{"formula": "gas-phase dissociation Ir(C5Me5)⁺ → Ir + C5Me5⁺", "xc": "ωB97M-V//ωB97X-D3(BJ)", "remark": "not checked against measurements; includes a large, rough spin-orbit shift", "dissociation energy at 0 K [eV]": 4.16}
{"formula": "anion dissociation (LaCl₂(SH)⁻ → LaCl(SH)⁻ + Cl, gas phase)", "xc": "ωB97M-V//ωB97X-D3(BJ)", "remark": "not checked against measurements", "dissociation energy at 0 K [eV]": 5.43}
{"formula": "reaction CBr₂I₂⁺(g, rearranged) → CBrI₂⁺(g) + Br(g)", "xc": "ωB97M-V//ωB97X-D3(BJ)", "remark": "not checked against measurements", "dissociation energy at 0 K [eV]": 0.62}
{"formula": "gas-phase dissociation GeHMeCl⁻ → GeHMe⁻ + Cl", "xc": "ωB97M-V//ωB97X-D3(BJ)", "remark": "not checked against measurements", "dissociation energy at 0 K [eV]": 4.50}
{"formula": "the gas-phase dissociation Ta(NtBu)(NEt2)⁻ → Ta(NEt2)⁻ + NtBu", "xc": "ωB97M-V//ωB97X-D3(BJ)", "remark": "not checked against measurements", "dissociation energy at 0 K [eV]": 6.34}
{"formula": "gas-phase dissociation Ge(O)Me⁺ → GeMe + O⁺", "xc": "ωB97M-V//ωB97X-D3(BJ)", "remark": "not checked against measurements", "dissociation energy at 0 K [eV]": 10.27}
{"formula": "the gas-phase dissociation RuH(PF3)2⁻ → Ru(PF3)2 + H⁻", "xc": "ωB97M-V//ωB97X-D3(BJ)", "remark": "not checked against measurements; a ground state's spin is unsure", "dissociation energy at 0 K [eV]": 4.18}
{"formula": "anion dissociation (RuO₂I⁻ → RuOI⁻ + O, gas phase)", "xc": "ωB97M-V//ωB97X-D3(BJ)", "remark": "not checked against measurements; unsure, as CCSD(T) disagrees", "dissociation energy at 0 K [eV]": 5.60}
{"formula": "anion dissociation (MoBr₂(CO)₃⁻ → MoBr(CO)₃⁻ + Br, gas phase)", "xc": "ωB97M-V//ωB97X-D3(BJ)", "remark": "not checked against measurements", "dissociation energy at 0 K [eV]": 2.43}
{"formula": "the gas-phase dissociation Hf(NMe2)2(OiPr)⁻ → Hf(NMe2)2 + OiPr⁻", "xc": "ωB97M-V//ωB97X-D3(BJ)", "remark": "not checked against measurements", "dissociation energy at 0 K [eV]": 3.42}
{"formula": "gas-phase bond cleavage in TaCl₅(OH₂)⁻ yielding TaCl₄(OH₂) + Cl⁻", "xc": "ωB97M-V//ωB97X-D3(BJ)", "remark": "not checked against measurements", "dissociation energy at 0 K [eV]": 2.54}
{"formula": "the gas-phase dissociation Si(OMe)4⁺ → Si(OMe)3 + OCH3⁺ (rearranged)", "xc": "ωB97M-V//ωB97X-D3(BJ)", "remark": "not checked against measurements", "dissociation energy at 0 K [eV]": 2.90}